DFT results

formula & space group & theory & calculated band gap [eV] \\
\hline
AuBr & P3221, No. 154 & HSE06+D3 & 3.29 \\